Calculated properties

compound  space group  method  remark  result
CdZnSe₂  P3m1, No. 156  r²SCAN+rVV10  -  density 5.50 g/cm³; cohesive energy 2.85 eV/atom
TaRuSb  F4̄3m, No. 216  r²SCAN, at 300 K with vibrations  -  volume at 300 K with vibrations by r2SCAN 19.53 Å³ per atom
Li₃Pd₂Bi₂  R3m, No. 160  r²SCAN, for the best-conducting or the mean polarisation  -  energy of the lowest plasmon for the best-conducting or the mean polarisation 2.47 eV
NaDyTi₂O₆  P2₁/m, No. 11  HSE  4f levels left out  calculated band gap 4.11 eV
BiO(IO₃)  Pca2₁, No. 29  r²SCAN+rVV10  without LO-TO splitting  highest zone-center phonon 779 cm⁻¹
PtHfO4  Cmmm  r²SCAN  -  density 10.30 g/cm³; energy above competing phases 54 meV/atom; cohesive energy 6.06 eV/atom
C14 HfOs₂  -  r²SCAN  -  formation energy -0.43 eV per atom
Ba₃Ge₄Ta₆O₂₆  P6̄2m, No. 189  r²SCAN  -  volume 14.5 Å³ per atom